Relaxed structures from a DFT study of As on Si's site at the perfect screw dislocation in Si (Fd-3m)

They can include metastable forms and reference structures, such as a clean host or a free molecule. Learned potentials proposed many of the starting structures, and made any amorphous part.

The defect in the dipole's cell (AsSi575, charge -1, net moment 0.1 μB), relaxed in r2SCAN:
576
Lattice="20.3435 -18.8596 1.9249 19.8426 18.8596 -1.9245 0 0 15.3992" pbc="T T T"
Si 28.891 9.814 -0.953
Si 13.285 8.97 -0.693
Si 26.657 9.071 -0.733
Si 13.279 6.613 -0.626
Si 15.507 9.772 -0.553
Si 24.414 13.011 -0.575
Si 17.764 5.876 -0.461
Si 24.439 5.925 -0.531
Si 19.983 6.683 -0.451
Si 19.976 9.039 -0.494
Si 22.197 9.845 -0.536
Si 15.509 12.129 -0.52
Si 22.191 12.203 -0.484
Si 17.727 12.933 -0.444
Si 17.792 3.522 -0.32
Si 17.707 15.288 -0.311
Si 19.916 16.105 -0.29
Si 15.735 0.364 -0.028
Si 39.058 0.386 0.012
Si 19.848 18.457 -0.041
Si 13.571 -0.453 0.051
Si 5.594 0.444 0.084
Si 24.65 -3.502 0.395
Si 13.505 -2.812 0.362
Si 28.785 0.571 0.382
Si 5.482 2.788 0.362
Si 34.516 3.466 0.398
Si 26.873 -2.699 0.545
Si 32.29 2.65 0.53
Si 11.319 -3.701 0.646
Si 7.715 3.51 0.61
Si 11.306 -6.02 0.721
Si 7.71 5.886 0.704
Si 29.149 -6.662 0.836
Si 30.013 6.672 0.853
Si 30.021 9.03 0.926
Si 9.054 -6.686 1.045
Si 9.925 6.655 1.049
Si 9.927 9.02 0.968
Si 31.363 -5.887 1.175
Si 27.761 6.006 1.174
Si 12.161 9.768 1.186
Si 25.546 9.852 1.237
Si 31.36 -3.504 1.27
Si 27.747 3.686 1.25
Si 14.411 5.843 1.344
Si 25.546 12.216 1.299
Si 6.763 -2.663 1.379
Si 12.204 2.679 1.352
Si 16.633 6.645 1.439
Si 23.323 6.707 1.404
Si 16.628 9.001 1.388
Si 23.319 9.065 1.372
Si 18.849 9.805 1.431
Si 14.387 12.911 1.394
Si 4.545 -3.486 1.501
Si 33.597 -2.801 1.535
Si 25.563 2.795 1.532
Si 14.426 3.486 1.493
Si 21.104 5.904 1.481
Si 18.842 12.16 1.474
Si 21.059 12.968 1.464
Si 10.285 -0.548 1.605
Si 18.916 2.735 1.638
Si 21.127 3.548 1.614
Si 21.031 15.322 1.606
Si 25.512 0.436 1.845
Si 33.508 -0.462 1.856
Si 23.343 -0.38 1.917
Si 2.195 0.416 1.909
Si 12.405 0.355 1.885
Si 18.99 0.385 1.904
Si 35.724 0.361 1.924
Si 16.782 -0.43 1.956
Si 6.673 -0.338 2.031
Si 19.152 -16.122 2.187
Si 21.364 -15.306 2.206
Si 21.281 -3.539 2.209
Si 16.833 -2.784 2.187
Si 21.345 -12.951 2.337
Si 19.089 -6.701 2.34
Si 21.308 -5.894 2.349
Si 14.621 -3.589 2.292
Si 23.492 -2.722 2.255
Si 35.652 2.703 2.274
Si 4.356 3.576 2.288
Si 16.877 -12.223 2.379
Si 23.564 -12.147 2.411
Si 16.873 -9.864 2.427
Si 23.565 -9.789 2.441
Si 19.095 -9.058 2.384
Si 14.632 -5.944 2.423
Si 14.652 -13.027 2.474
Si 25.791 -6.626 2.513
Si 10.155 -2.772 2.514
Si 12.413 -9.089 2.627
Si 25.785 -8.982 2.577
Si 12.416 -6.741 2.633
Si 28.043 -3.493 2.584
Si 31.15 3.485 2.571
Si 28.029 -5.861 2.701
Si 8.811 2.869 2.657
Si 31.149 5.851 2.705
Si 8.708 0.562 2.933
Si 28.785 0.564 2.878
Si 28.892 9.83 2.903
Si 7.935 -5.866 3.035
Si 11.058 5.851 3.042
Si 32.512 -6.737 3.101
Si 28.9 2.877 3.096
Si 26.66 9.08 3.142
Si 7.946 -3.497 3.155
Si 30.252 -2.768 3.221
Si 11.06 3.484 3.185
Si 13.285 6.632 3.226
Si 26.656 6.725 3.154
Si 13.281 8.994 3.158
Si 24.436 5.933 3.328
Si 15.507 9.778 3.297
Si 22.194 9.838 3.312
Si 15.504 12.134 3.33
Si 24.411 12.999 3.265
Si 17.758 5.868 3.386
Si 19.977 6.676 3.396
Si 19.973 9.032 3.354
Si 22.189 12.196 3.363
Si 17.722 12.937 3.407
Si 34.721 -3.595 3.451
Si 3.397 -2.718 3.483
Si 15.564 2.7 3.475
Si 17.781 3.512 3.525
Si 24.451 3.578 3.455
Si 17.699 15.293 3.541
Si 36.931 -2.786 3.554
Si 22.241 2.769 3.561
Si 19.909 16.107 3.566
Si 26.75 -0.339 3.741
Si 3.239 -0.378 3.825
Si 36.888 -0.434 3.797
Si 15.607 0.357 3.831
Si 22.291 0.42 3.828
Si 39.09 0.386 3.844
Si 19.835 18.457 3.838
Si 13.381 -0.459 3.933
Si 20.103 -0.402 3.857
Si 5.404 0.439 3.902
Si 32.5 0.361 3.877
Si 22.49 -16.094 4.105
Si 18.027 -15.344 4.145
Si 17.953 -3.569 4.127
Si 20.164 -2.754 4.104
Si 24.638 -3.489 4.242
Si 13.492 -2.803 4.211
Si 30.386 -0.555 4.152
Si 5.468 2.797 4.213
Si 18.004 -12.988 4.283
Si 24.685 -12.93 4.338
Si 20.224 -12.18 4.271
Si 20.22 -9.823 4.311
Si 15.755 -6.726 4.335
Si 22.438 -6.659 4.299
Si 17.973 -5.924 4.259
Si 34.518 3.49 4.26
Si 13.537 -12.24 4.442
Si 15.756 -9.084 4.368
Si 22.442 -9.018 4.352
Si 24.661 -5.852 4.395
Si 26.856 -2.667 4.363
Si 32.297 2.685 4.404
Si 26.909 -12.15 4.508
Si 13.537 -9.887 4.506
Si 26.911 -9.795 4.519
Si 11.259 -3.524 4.461
Si 7.654 3.685 4.497
Si 11.266 -5.899 4.558
Si 7.669 6.004 4.57
Si 29.15 -6.686 4.69
Si 30.016 6.655 4.695
Si 29.141 -9.044 4.765
Si 9.93 9.024 4.82
Si 30.018 9.018 4.769
Si 9.05 -6.666 4.903
Si 9.921 6.666 4.896
Si 31.403 -6.022 5.015
Si 27.794 5.902 5.032
Si 31.417 -3.702 5.084
Si 27.796 3.535 5.124
Si 12.164 9.764 5.06
Si 25.531 9.874 5.089
Si 6.773 -2.694 5.2
Si 12.214 2.65 5.23
Si 14.409 5.835 5.194
Si 16.628 8.998 5.237
Si 23.313 9.068 5.223
Si 25.532 12.227 5.155
Si 4.553 -3.503 5.339
Si 14.433 3.472 5.348
Si 21.096 5.907 5.331
Si 16.633 6.639 5.289
Si 23.313 6.712 5.256
Si 18.851 9.804 5.279
Si 18.847 12.161 5.321
Si 14.386 12.909 5.251
Si 21.066 12.971 5.312
Si 33.602 -2.816 5.379
Si 25.572 2.79 5.382
Si 8.689 0.533 5.455
Si 18.906 2.737 5.485
Si 21.116 3.553 5.463
Si 21.042 15.328 5.452
Si 33.664 -0.46 5.705
Si 6.569 -0.37 5.736
Si 18.97 0.385 5.731
Si 25.663 0.444 5.672
Si 16.779 -0.433 5.759
Si 23.446 -0.371 5.764
Si 2.198 0.415 5.812
Si 35.829 0.358 5.775
Si 12.302 0.325 5.88
Si 19.161 -16.125 6.032
Si 16.826 -2.784 6.028
Si 21.373 -15.314 6.053
Si 14.616 -3.594 6.137
Si 21.289 -3.53 6.062
Si 23.503 -2.714 6.112
Si 35.672 2.699 6.115
Si 4.353 3.575 6.144
Si 21.351 -12.958 6.185
Si 16.881 -12.211 6.231
Si 19.098 -9.05 6.236
Si 19.092 -6.694 6.194
Si 21.312 -5.886 6.201
Si 14.659 -13.013 6.332
Si 23.57 -12.154 6.26
Si 16.876 -9.854 6.28
Si 23.564 -9.799 6.29
Si 14.631 -5.948 6.264
Si 12.406 -9.087 6.449
Si 25.791 -9.017 6.421
Si 12.408 -6.73 6.435
Si 25.785 -6.655 6.356
Si 28.005 -3.507 6.399
Si 8.819 2.756 6.363
Si 31.121 3.482 6.439
Si 28.01 -5.872 6.542
Si 10.165 -2.881 6.507
Si 31.134 5.851 6.56
Si 30.362 -0.582 6.659
Si 28.89 9.816 6.747
Si 10.267 -0.575 6.784
Si 7.919 -5.861 6.895
Si 30.253 -2.891 6.921
Si 11.042 5.847 6.886
Si 32.513 -6.746 6.992
Si 7.917 -3.496 7.034
Si 11.028 3.479 7.007
Si 26.649 6.729 6.963
Si 13.285 8.967 7.011
Si 26.655 9.076 6.969
Si 28.904 2.771 7.054
Si 13.28 6.612 7.076
Si 15.507 9.769 7.147
Si 24.414 13.01 7.127
Si 17.764 5.876 7.24
Si 24.435 5.93 7.17
Si 19.975 9.038 7.207
Si 22.196 9.844 7.165
Si 15.507 12.125 7.178
Si 22.191 12.202 7.216
Si 34.713 -3.597 7.304
Si 3.417 -2.72 7.326
Si 15.581 2.708 7.335
Si 24.448 3.576 7.3
Si 19.982 6.683 7.25
Si 17.725 12.93 7.255
Si 36.922 -2.789 7.412
Si 22.236 2.768 7.403
Si 17.792 3.522 7.381
Si 17.704 15.284 7.387
Si 19.913 16.104 7.41
Si 32.393 0.318 7.573
Si 22.28 0.416 7.639
Si 3.372 -0.377 7.685
Si 20.077 -0.403 7.688
Si 26.652 -0.375 7.701
Si 36.87 -0.442 7.689
Si 15.736 0.366 7.673
Si 39.058 0.384 7.714
Si 19.846 18.456 7.662
Si 13.572 -0.452 7.752
Si 5.595 0.444 7.785
Si 28.767 0.553 7.932
Si 22.484 -16.091 7.967
Si 18.037 -15.339 7.99
Si 17.944 -3.564 7.975
Si 20.155 -2.753 7.951
Si 18.01 -12.985 8.13
Si 20.228 -12.179 8.117
Si 22.437 -6.663 8.149
Si 17.966 -5.92 8.109
Si 24.642 -3.506 8.091
Si 13.506 -2.811 8.062
Si 5.483 2.788 8.063
Si 34.518 3.469 8.096
Si 24.687 -12.93 8.198
Si 20.222 -9.824 8.159
Si 15.751 -9.081 8.22
Si 22.442 -9.02 8.2
Si 15.746 -6.724 8.187
Si 24.659 -5.865 8.24
Si 26.862 -2.7 8.231
Si 32.3 2.644 8.217
Si 13.523 -12.228 8.293
Si 11.32 -3.7 8.347
Si 7.715 3.51 8.31
Si 26.903 -12.131 8.406
Si 13.523 -9.864 8.353
Si 26.908 -9.781 8.396
Si 11.306 -6.019 8.422
Si 7.71 5.885 8.404
Si 29.145 -6.676 8.534
Si 29.144 -9.038 8.615
Si 30.013 6.669 8.55
Si 30.021 9.028 8.624
Si 9.055 -6.685 8.745
Si 9.926 9.019 8.669
Si 9.925 6.655 8.751
Si 31.37 -5.935 8.867
Si 31.368 -3.575 8.94
Si 27.753 3.681 8.942
Si 27.762 6.001 8.871
Si 12.161 9.764 8.893
Si 25.546 9.85 8.942
Si 14.41 5.846 9.047
Si 25.546 12.214 9.002
Si 6.764 -2.663 9.08
Si 12.204 2.68 9.053
Si 16.633 6.646 9.14
Si 23.323 6.708 9.107
Si 16.628 9.002 9.089
Si 23.318 9.065 9.074
Si 18.849 9.805 9.131
Si 14.386 12.906 9.091
Si 4.546 -3.487 9.202
Si 33.582 -2.811 9.229
Si 25.565 2.795 9.227
Si 14.425 3.488 9.195
Si 21.104 5.904 9.183
Si 18.841 12.159 9.174
Si 21.058 12.967 9.164
Si 10.286 -0.547 9.306
Si 18.917 2.736 9.34
Si 21.128 3.548 9.317
Si 21.03 15.321 9.305
Si 33.465 -0.466 9.523
Si 25.5 0.438 9.542
Si 23.335 -0.381 9.616
Si 2.194 0.416 9.611
Si 12.405 0.355 9.585
Si 18.989 0.386 9.609
Si 35.692 0.352 9.616
Si 16.782 -0.43 9.658
Si 6.675 -0.338 9.732
Si 19.152 -16.124 9.887
Si 21.364 -15.307 9.907
Si 21.28 -3.539 9.908
Si 16.834 -2.783 9.888
Si 21.344 -12.951 10.037
Si 19.089 -6.701 10.04
Si 21.307 -5.893 10.049
Si 14.621 -3.589 9.993
Si 23.49 -2.722 9.952
Si 35.645 2.697 9.972
Si 4.357 3.577 9.989
Si 16.877 -12.221 10.078
Si 23.563 -12.148 10.11
Si 16.873 -9.863 10.128
Si 23.564 -9.79 10.141
Si 19.096 -9.057 10.084
Si 14.632 -5.944 10.123
Si 14.654 -13.027 10.17
Si 25.788 -6.632 10.209
Si 10.155 -2.772 10.214
Si 12.413 -9.09 10.327
Si 25.784 -8.985 10.276
Si 12.417 -6.741 10.333
Si 28.03 -3.503 10.262
Si 31.156 3.479 10.257
Si 28.023 -5.866 10.396
Si 28.786 0.55 10.433
Si 8.812 2.869 10.357
Si 31.15 5.843 10.4
Si 8.709 0.563 10.634
Si 28.893 9.827 10.603
Si 7.936 -5.867 10.736
Si 11.059 5.852 10.743
Si 32.511 -6.744 10.808
Si 28.913 2.849 10.774
Si 26.664 9.07 10.845
Si 7.947 -3.497 10.856
Si 30.253 -2.817 10.861
Si 11.06 3.485 10.885
Si 13.284 6.637 10.931
Si 26.663 6.712 10.858
Si 13.28 8.999 10.865
Si 24.44 5.93 11.028
Si 15.507 9.78 10.999
Si 22.194 9.838 11.013
Si 15.502 12.136 11.03
Si 24.41 12.999 10.965
Si 34.716 -3.601 11.143
Si 17.758 5.869 11.087
Si 19.978 6.676 11.097
Si 19.972 9.032 11.055
Si 22.189 12.195 11.063
Si 17.721 12.938 11.107
Si 3.396 -2.718 11.184
Si 15.565 2.699 11.176
Si 17.782 3.513 11.226
Si 24.459 3.575 11.154
Si 17.696 15.293 11.24
Si 36.926 -2.79 11.25
Si 22.248 2.767 11.262
Si 19.906 16.107 11.264
Si 26.781 -0.344 11.404
Si 3.24 -0.378 11.525
Si 36.866 -0.439 11.491
Si 15.606 0.357 11.533
Si 22.3 0.417 11.534
Si 39.074 0.383 11.541
Si 19.829 18.456 11.534
Si 30.378 -0.608 11.643
Si 13.381 -0.459 11.633
Si 20.108 -0.402 11.561
Si 5.405 0.439 11.602
Si 32.489 0.354 11.569
Si 22.49 -16.093 11.806
Si 18.022 -15.349 11.844
Si 17.955 -3.569 11.828
Si 20.167 -2.754 11.806
Si 24.644 -3.488 11.935
Si 13.492 -2.803 11.911
Si 5.469 2.797 11.913
Si 18.002 -12.992 11.982
Si 24.686 -12.928 12.038
Si 20.223 -12.181 11.971
Si 20.219 -9.823 12.011
Si 15.755 -6.727 12.035
Si 22.44 -6.658 11.999
Si 17.974 -5.924 11.959
Si 26.863 -2.666 12.049
Si 34.509 3.481 11.96
Si 13.536 -12.244 12.14
Si 15.756 -9.084 12.068
Si 22.443 -9.017 12.051
Si 24.664 -5.851 12.092
Si 32.284 2.679 12.102
Si 26.91 -12.147 12.208
Si 13.537 -9.89 12.205
Si 26.913 -9.792 12.218
Si 11.259 -3.525 12.161
Si 7.655 3.686 12.197
Si 11.266 -5.9 12.258
Si 7.67 6.006 12.27
Si 29.15 -6.678 12.387
Si 30.019 6.648 12.393
Si 29.142 -9.039 12.465
Si 9.93 9.03 12.52
Si 30.019 9.012 12.468
Si 9.051 -6.669 12.603
Si 9.922 6.671 12.595
Si 31.399 -6.007 12.718
Si 27.806 5.876 12.734
Si 31.419 -3.679 12.767
Si 27.818 3.495 12.825
Si 12.159 9.783 12.765
Si 25.533 9.871 12.788
Si 6.773 -2.694 12.9
Si 12.214 2.65 12.929
Si 14.409 5.834 12.894
Si 16.629 9 12.937
Si 23.314 9.066 12.923
Si 25.532 12.225 12.854
Si 4.552 -3.504 13.039
Si 14.433 3.471 13.048
Si 21.098 5.906 13.031
Si 16.632 6.641 12.989
Si 23.316 6.709 12.956
Si 18.851 9.805 12.98
Si 18.846 12.163 13.021
Si 14.387 12.914 12.953
Si 21.066 12.971 13.011
Si 33.607 -2.82 13.077
Si 25.585 2.781 13.079
Si 21.041 15.328 13.15
Si 8.689 0.533 13.155
Si 18.909 2.736 13.184
Si 21.12 3.551 13.162
Si 33.648 -0.469 13.404
Si 6.57 -0.37 13.436
Si 18.972 0.384 13.432
Si 25.71 0.439 13.36
Si 16.781 -0.434 13.459
Si 23.477 -0.373 13.461
Si 2.193 0.415 13.509
Si 35.815 0.357 13.474
Si 12.301 0.324 13.579
Si 19.158 -16.126 13.731
Si 16.827 -2.785 13.728
Si 21.371 -15.315 13.752
Si 14.616 -3.594 13.837
Si 21.295 -3.529 13.762
Si 23.514 -2.716 13.809
Si 35.666 2.696 13.815
Si 4.354 3.576 13.844
Si 21.351 -12.957 13.884
Si 16.878 -12.216 13.931
Si 19.097 -9.051 13.936
Si 19.094 -6.694 13.893
Si 21.315 -5.886 13.901
Si 14.655 -13.019 14.031
Si 23.571 -12.151 13.96
Si 16.875 -9.857 13.979
Si 23.568 -9.794 13.99
Si 14.631 -5.949 13.964
Si 12.406 -9.09 14.149
Si 25.796 -9.009 14.12
Si 12.408 -6.732 14.135
Si 25.791 -6.644 14.054
Si 28 -3.482 14.091
Si 8.819 2.757 14.063
Si 31.124 3.483 14.14
Si 28.019 -5.855 14.241
Si 10.164 -2.882 14.207
Si 31.135 5.851 14.263
As 30.365 -0.511 14.373
Si 10.266 -0.576 14.483
Si 7.918 -5.863 14.594
Si 30.255 -2.881 14.617
Si 11.042 5.848 14.585
Si 32.506 -6.719 14.699
Si 7.916 -3.497 14.734
Si 11.028 3.479 14.706
Si 26.654 6.72 14.657
Si 28.92 2.759 14.787
Si 34.718 -3.593 15.005
Si 3.415 -2.719 15.024
Si 15.581 2.705 15.033
Si 24.453 3.569 14.996
Si 36.926 -2.786 15.112
Si 22.241 2.765 15.101
Si 32.45 0.329 15.315
Si 22.295 0.413 15.333
Si 3.37 -0.376 15.382
Si 20.087 -0.404 15.385
Si 26.692 -0.373 15.413
Si 36.87 -0.438 15.385
Si 20.159 -2.754 15.649
Si 22.484 -16.091 15.666
Si 18.033 -15.342 15.69
Si 17.946 -3.564 15.674
Si 18.009 -12.988 15.829
Si 20.227 -12.18 15.817
Si 22.44 -6.662 15.848
Si 17.966 -5.921 15.808
Si 24.688 -12.927 15.897
Si 20.222 -9.824 15.858
Si 15.75 -9.083 15.919
Si 22.443 -9.018 15.9
Si 15.747 -6.725 15.886
Si 24.664 -5.861 15.941
Si 13.524 -12.231 15.994
Si 26.904 -12.126 16.105
Si 13.522 -9.866 16.053
Si 26.911 -9.775 16.096
Si 29.147 -9.028 16.316
